DFT (r2SCAN) run on WMoP3Bi (Cm) finished: Bi-site bond length averaged over the 4 nearest neighbours = 2.730 Å